compound & space group & functional & result \\
\hline
Dy2K2NpSe6 & C2/m & r2SCAN+rVV10 & DOS effective mass m_d* of the conduction band 6.4 mₑ; conduction-band effective DOS at 300 K 4e+20 cm⁻³; gap to the next-higher conduction band in the same spin channel 0.00 eV; m_h 6.1 mₑ; hole density-of-states effective mass 8.9 mₑ; effective density of states at the valence band edge at 300 K 6.7e+20 cm⁻³ \\
NaBaSbS3 & P21/c & r2SCAN+rVV10 & DOS effective mass m_d* of the conduction band 1.8 mₑ; conduction-band effective DOS at 300 K 6e+19 cm⁻³; energy separation to the next conduction band 0.00 eV; m_h 1.3 mₑ; hole density-of-states effective mass 1.4 mₑ; effective density of states at the valence band edge at 300 K 4e+19 cm⁻³ \\